We ran r2SCAN-D4//ωB97X-D3(BJ) on gaseous SiMe2Et (name: ethyldimethylsilicon) (remark: this method's mean absolute error is over its lab check's limit) and found that its electron affinity E(optimized neutral) − E(optimized anion) is 0.74 eV. When a Si dopant on an O site in cubic O3SrTi in Pm-3m, #221 is calculated with DD-RSH-CAM (remark: the perfect host is probably unstable at 0 K; this charge state isn't settled), the shortest Si–Ti separation, defect charge -2 is 2.21 Å and the Si dopant offset from the lattice site at q = -2 is 0.15 Å. When a F interstitial defect in Cu in Fm-3m, #225 is calculated with PBEsol + defect scattering theory (remark: another form has nearly the same energy), the residual resistivity per atomic percent in the dilute limit is 4.01 μΩ cm per at.%. When polar orthorhombic (Pca21) ZrO2 with Y on 6.25% of the cation sites and Ta on 6.25% of the cation sites ((001)-oriented film at +2% epitaxial strain, biaxial, one Zr28Y2Ta2O64 special quasirandom structure, uniform switching in which polar layers become spacers and vice versa) is calculated with r2SCAN+rVV10 (remark: not checked against measurements; the path passes a structure below both polar states), the polarization switching barrier is 13.4 meV per formula unit. When CH(ads) → C(ads) + H(ads) on Al3Sc(111) with Al/Sc termination is calculated with harmonic transition-state theory on r2SCAN+rVV10//rev-vdW-DF2 (remark: the same calculation in rev-vdW-DF2 missed its lab check on barriers; an adsorbed atom has sunk below the surface), the lg(k_rev/s⁻¹) at 300 °C, site-normalised, unit coverages is -2.5. We ran r2SCAN-D4/SMD//B3LYP-D4 on the cleavage of the Si–O bond by aqueous OH⁻ in the Si(OH)3-OSiH3 cluster model of SiO2 (explicit solvation by 4 further H2O, 1 mol dm⁻³ etchant, by an associative mechanism) (remark: this method missed its lab check; the change with temperature is unreliable) and found that its lg(k/s⁻¹) per bond from Eyring theory at 80 °C and c(etchant) = 1 mol/L is 3.2. When Ru on Al's site in AlSb in F-43m is calculated with r2SCAN+rVV10, the shortest Ru–Sb separation, defect charge +1 is 2.57 Å, the Ru dopant offset from the lattice site at q = +1 is 0.08 Å, the shortest Ru–Sb separation, defect charge 0 is 2.58 Å and the Ru dopant offset from the lattice site at q = 0 is 0.06 Å. We ran DFT-r2SCAN on S interstitial migration in nickel silicide NiSi in Pnma, #62 (at rest S takes a site of Ni and pushes that atom out, at the highest saddle for diffusion along [010], S next to 4 Ni and 3 Si, host Si displaced off the lattice sites) and found that its lower vibrational energy ħω of S perpendicular to the migration path (host atoms fixed) is 36 meV and its vibrational quantum of S for the higher of two modes orthogonal to the reaction coordinate (rigid host) is 47 meV. We ran LAK on Li2La2Ge3 in Cmcm (r2SCAN structure, axes a < c < b) and found that its G/A (ballistic) across (001) is 0.111 ×10¹⁵ S/m², its G/A (ballistic) across (100) is 0.108 ×10¹⁵ S/m², its G/A (ballistic) across (010) is 0.0556 ×10¹⁵ S/m², its G/A (ballistic) across (110) is 0.107 ×10¹⁵ S/m², its G/A (ballistic) across (101) is 0.111 ×10¹⁵ S/m² and its G/A (ballistic) across (011) is 0.107 ×10¹⁵ S/m². We ran ωB97X-D3(BJ) on gaseous Ge(SiH3)3⁺ (singlet, cation of: tris(silyl)germanium) and found that its net atomic charge of germanium in the Hirshfeld scheme is 0.35 e and its Hirshfeld charge on each silyl ligand is 0.22 e. When a vacant Ga site complexed with a H interstitial defect in monoclinic Ga2O3 (charge -1, spin 1/2, on the Ga site with 4 O at a mean 1.84 Å, about Cs symmetry, nucleus: H with 1 O at 0.97 Å, part of the defect, 6.45 Å from the atom with the most spin) is calculated with r2SCAN on HSE06 geometries, the isotropic ¹H HFCC a_iso is 0.00 MHz, the ¹H dipolar hyperfine coupling T (A∥ = a_iso + 2T) is 0.33 MHz and the net unpaired spin inside the atomic Voronoi polyhedron is 0.000 electrons. When the recoil ejection of Ge from the surface of Si0.5Ge0.5(100)-p(2×2) (clean, buckled dimers) (kick along the outward normal to the Ge atom, which has 2 Ge-Ge and 1 Ge-Si bonds to the surface and is outermost, 1.22 nm² cell at 0 K) is calculated with PBEsol on r2SCAN geometries (remark: not checked against measurements), the energy required to fully detach neutral Ge without re-optimisation of any atomic positions is 5.57 eV.